Calculated properties

Within r2SCAN-D4//ωB97X-D3(BJ), the reactant complex of the gas-phase oxidative addition Ir(acac)(CO) + CH3OH → IrH(CH3O)(acac)(CO) (singlet; acac: acetylacetonate) (remark: not checked against measurements) is found to have a relative enthalpy at 298 K (vs. separated reactants) of -137.6 kJ mol⁻¹.
the reactant complex of the gas-phase abstraction Ir(acac)(CO)2 + Cl → Ir(CH3C(O)CHC(CH2)O)(CO)2 + HCl (doublet; acac: acetylacetonate) was studied in PBE0-D3(BJ)//ωB97X-D3(BJ) (remark: not checked against measurements), where its relative enthalpy at 298 K (vs. separated reactants) equals -160.0 kJ mol⁻¹.
an intermediate of the gas-phase ligand exchange Ni(EtCp)2 + AlH3 → NiH(EtCp) + AlH2(EtCp) (spin multiplicity 3, containing both old and new bonds) was studied in PBE0-D3(BJ)//ωB97X-D3(BJ) (remark: not checked against measurements), where its relative enthalpy at 298 K (vs. separated reactants) equals -78.8 kJ mol⁻¹.
Within ωB97M-V//ωB97X-D3(BJ), the pre-reaction complex of the gas-phase ligand exchange RuOF4 + AlH3 → RuH(O)F3 + AlH2F (spin-zero state) (remark: not checked against measurements) is found to have a relative enthalpy at 298 K (vs. separated reactants) of -42.5 kJ mol⁻¹.
an intermediate in the gas-phase ligand metathesis MoF6 + AlH(CH3)2 → MoHF5 + Al(CH3)2F (spin singlet, original and newly formed bonds coexisting) was studied in PBE0-D3(BJ)//ωB97X-D3(BJ) (remark: not checked against measurements), where its relative enthalpy at 298 K (vs. separated reactants) equals -118.0 kJ mol⁻¹.
Within r2SCAN-D4//ωB97X-D3(BJ), the reactant-complex minimum on the gas-phase potential energy surface for the oxidative addition MoCl4 + CH3OH → MoH(CH3O)Cl4 (triplet state) (remark: not checked against measurements) is found to have a relative enthalpy at 298 K (vs. separated reactants) of -71.5 kJ mol⁻¹.
an intermediate in the gas-phase reaction PtCl2(CO)2 + SiH2Cl2 → Pt(SiHCl2)Cl(CO)2 + HCl (singlet, Pt–Cl not yet broken, Pt–Si already formed, no other reacting bond present) was studied in r2SCAN-D4//ωB97X-D3(BJ) (remark: not checked against measurements), where its relative enthalpy at 298 K (vs. separated reactants) equals 26.6 kJ mol⁻¹.
an intermediate in the gas-phase ligand metathesis HfCl4 + AlI3 → HfCl3I + AlClI2 (spin singlet, original and newly formed bonds coexisting) was studied in r2SCAN-D4//ωB97X-D3(BJ) (remark: not checked against measurements), where its relative enthalpy at 298 K (vs. separated reactants) equals -61.7 kJ mol⁻¹.
Within r2SCAN-D4//ωB97X-D3(BJ), the post-reaction complex of the ligand exchange NbCl5 + AlH(CH3)2 → NbHCl4 + Al(CH3)2Cl in the gas phase (spin-zero state) (remark: not checked against measurements) is found to have a relative enthalpy at 298 K (vs. separated reactants) of -128.6 kJ mol⁻¹.
Within PW6B95-D3(BJ)//ωB97X-D3(BJ), the reactant complex of the gas-phase oxidative addition Ir(C2H4)Cp + SiH2Cl2 → Ir(SiH2Cl)(C2H4)CpCl (spin-zero state) (remark: not checked against measurements) is found to have a relative enthalpy at 298 K (vs. separated reactants) of -55.6 kJ mol⁻¹.
Within r2SCAN-D4//ωB97X-D3(BJ), the reactant complex of the gas-phase reaction Ru(cyclo[CHCHCHCHN])(EtCp) + SiF(OSiH3)3 → Ru(EtCp)F + Si(OSiH3)3(cyclo[NCHCHCHCH]) (singlet; second reactant: a molecular model of a fluoride; surface modeled: silica) (remark: not checked against measurements) is found to have a relative enthalpy at 298 K (vs. separated reactants) of -35.3 kJ mol⁻¹.
Within r2SCAN-D4//ωB97X-D3(BJ), the post-reaction complex of the silylation RhCl3 + SiH4 → Rh(SiH3)Cl2 + HCl in the gas phase (spin-zero state) (remark: not checked against measurements; a ground state's spin is unsure) is found to have a relative enthalpy at 298 K (vs. separated reactants) of -133.0 kJ mol⁻¹.